TaWS2Se2 (space group No. 6), atomically thin sheet, 1-layer; r2SCAN+rVV10 (remark: doubtful); work function φ 5.64 eV
fluorite-type CoSi2(111) surface, 15.5 Å thick film; GGA-PBE; work function φ 5.08 eV [lab value: CoSi2 (Fm-3m): work function 4.55 eV (polycrystal)]
SrFe2As2 (space group I4/mmm), (101) surface, 7.4 Å film; GGA-PBEsol (remark: doubtful); work function φ 3.48 eV
rock-salt ScSb (space group Fm-3m), (001) surface, 14.7 Å film; GGA-PBE; work function φ 4.24 eV
CoAl(11-20) surface (space group No. 166), 9.4 Å thick film; LDA; work function φ 4.40 eV
TaWMo(010) surface (space group No. 38), 4.5 Å thick film; r²SCAN; work function φ 4.61 eV
Ba2IrO4 (space group I4/mmm), (001) surface, 13.1 Å film; LDA; work function φ 2.36 eV
GaSbSe2Te (space group R3m), sheet, 2 layers; LDA (remark: doubtful); work function φ 5.49 eV
monoclinic NiP2(001) surface (space group No. 15), 14.5 Å thick film; GGA-PBEsol; work function φ 5.04 eV
rutile VO2(100) surface, 11.4 Å thick film; r2SCAN+rVV10 (remark: doubtful); work function φ 5.80 eV [lab value: VO2 (P21/c): work function 4.81 eV]
TiC, slab model of the (001) surface, thickness ≈ 9 Å, Hf substituted for the outermost Ti; r²SCAN; work function φ 3.94 eV
TiCuAl2(110) surface (space group No. 123), 4.0 Å thick film; rev-vdW-DF2; work function φ 4.23 eV
TaW2N3(10-10) surface (space group No. 189), 12.9 Å thick film; GGA-PBE; work function φ 4.59 eV
FeB-type HfSi(001) surface, 15.6 Å thick film; r²SCAN; work function φ 4.08 eV
W2MoGeSi5(010) surface (space group No. 8), 6.8 Å thick film; GGA-PBEsol; work function φ 4.39 eV
CoAg(11-20) surface (space group No. 187), 9.3 Å thick film; GGA-PBEsol; work function φ 4.32 eV
WC-type TaC(11-20) surface, 9.2 Å thick film; GGA-PBEsol; work function φ 3.88 eV [lab value: TaC (Fm-3m): work function 3.8 eV]
orthorhombic TiNiSi (space group Pnma), (001) surface, 3.5 Å film; GGA-PBEsol; work function φ 3.93 eV
IrO2(100) surface (space group No. 136), 6.8 Å thick film; GGA-PBE; work function φ 6.31 eV
CoCu(11-20) surface (space group No. 187), 3.7 Å thick film; GGA-PBEsol; work function φ 4.62 eV
W2MoCrN4(010) surface (space group No. 8), 5.7 Å thick film; r²SCAN (remark: doubtful); work function φ 4.52 eV
Nb2AsP (space group Imm2), (100) surface, 8.4 Å film; PW91; work function φ 4.37 eV
ZrSi, slab model of the (010) surface, ca. 8 Å thick; GGA-PBE; work function φ 3.53 eV
Ta2AsP (space group Imm2), (100) surface, 8.4 Å film; GGA-PBE; work function φ 4.82 eV